First-principles data

When Ra3LaO4 (C2/m) is calculated with PBEsol, the bulk modulus B is 73 GPa. We ran r2SCAN on tetragonal CaRu2B2C (I4/mmm) and found that its atomic volume is 13 A^3/atom. We ran r²SCAN+rVV10 on orthorhombic barium orthosilicate (Pnma) and found that its theoretical band gap is 5.4 eV. When orthorhombic KAg2NbSe4 (potassium silver niobium selenide) (Ama2) is calculated with r²SCAN+rVV10, the density ρ is 4.75 g/cm^3, the decomposition energy ΔE_d (compound minus competing phases) is 21 meV per atom and the cohesive energy is 3.84 eV per atom.